A surface Mo atom (bonded to H and 10 Mo; level with the adsorbate-free surface's top heavy atom; one of 2 alike) beside the adsorbed product of the step AlHMe2 → AlMe2* + H* on bare Mo(110) surface (coverage 0.89 × 10¹⁴ cm⁻²) was studied in PBEsol ΔSCF on r²SCAN+rVV10 geometries (remark: its lab check passed, but had no case like this; the product may have lower forms), where its binding energy of the Mo 3d5/2 photoemission line (zero at the Fermi level, calibrated using one measured line) equals 227.71 eV and its Mo 3d5/2 binding energy shift relative to the substrate peak equals -0.19 eV.